Cd₂ZnS₂Te (space group Cm) was studied in hybrid DFT (HSE06), where its electron effective mass equals 0.14 electron masses.
Ba₃NF₃ (space group P2₁/m) was studied in DFT (r2SCAN), where its electron effective mass equals 0.70 electron masses.